Calculated properties

Compound  Space group  Functional  Remark  Energy of mixing from Ge5SiC2 and Sn5SiC2 in the Pm structure [meV/atom]
Sn3Ge2SiC2  Pm  HSE06  doubtful: it includes the strain energy of another functional's geometry  64.02
Sn$_{4}$GeSiC$_{2}$  Pm  HSE06  doubtful: it includes the strain energy of another functional's geometry  -25.41